{"compound": "In4TeSe2S", "space_group": "P3m1", "method": "PBE+D3(BJ)", "calculated maximum gap around the Fermi energy [eV]": 0.241, "calculated HOMO-LUMO gap [eV]": 0.241}
{"compound": "SiGe5N8", "space_group": "Pm", "system": "O_N center (site 5 of 8), 1/16 substitution", "method": "r²SCAN", "calculated maximum gap around the Fermi energy [eV]": 2.105, "calculated HOMO-LUMO gap [eV]": 0.000}
{"compound": "GaInAl2O6", "space_group": "R3", "method": "GGA-PBE", "calculated maximum gap around the Fermi energy [eV]": 3.143, "calculated HOMO-LUMO gap [eV]": 3.143}
{"compound": "Ta2LuLaO8", "space_group": "C2", "system": "Nb_Ta center (site 1 of 2), 1/4 substitution", "method": "HSE06@PBE", "calculated maximum gap around the Fermi energy [eV]": 5.691, "calculated HOMO-LUMO gap [eV]": 5.691}